Computed values

Within PBEsol+DMFT, the Co-Pt-Al compound Co2PtAl3 (P3m1, No. 156) is found to have a largest screened d-shell local moment in the paramagnetic phase of 1.272 Bohr magnetons, a highest instantaneous on-site magnetic moment of the d electrons of 1.773 Bohr magnetons and a quasiparticle mass enhancement 1/Z of 2.493.
Within SG4, carbon diselenide (CSe2) (P42/mnm, No. 136) (P41212 before optimization) (remark: doubtful: it includes the strain energy of another functional's geometry) is found to have an enthalpy of formation of 0.8 eV per atom.
NaMg4PAs2 (P4/mmm) was studied in PBEsol (remark: without LO-TO splitting), where its maximum zone-center phonon frequency (no LO-TO splitting) equals 322 1/cm.
sodium cadmium manganese chloride (Na2CdMnCl6) (R3, No. 146) was studied in vdW-DF-cx, where its max. atomic spin moment m_s equals 4.559 Bohr magnetons.